Q: What does a mean-field microkinetic model on rev-vdW-DF2 (worse than guessing on published processes) give for Ir thermal ALD on Ir(111) with IrH(PF3)4 as the precursor and NH3 as the co-reactant (doses: 10 Pa for 2 s then 100 Pa for 10 s, with 5 s purges) (remark: this model missed its lab check; no growth of Ir; that may be false, as this functional puts deposition too far uphill)?
A: The net Ir growth per cycle (100 °C) is 0.00 atoms/nm² and the net Ir growth per cycle (400 °C) is 0.026 atoms/nm².

Q: What does a mean-field microkinetic model on RPBE//rev-vdW-DF2 (worse than guessing on published processes) give for an AB-type thermal ALD process (A = Ir(acac)(CO)2, B = SiH4) for IrSi on Si-terminated IrSi(011) in the b < a < c setting (doses: 10 Pa for 2 s then 100 Pa for 10 s, with 5 s purges, acac: acetylacetonate) (remark: this model missed its lab check; growth from the precursor alone may be false; the precursor already loosens a ligand as it lands; the model has no sink for the precursor's carbon, so any that stays limits growth; saturation is unsure, as dense layers rebuild the surface; no growth of IrSi, with solid SiO2 favoured; that may be false, as this functional puts deposition too far uphill; not yet steady)?
A: The net Ir growth per cycle (100 °C) is 0.00 atoms/nm² and the net Si growth per cycle (100 °C) is 0.00 atoms/nm².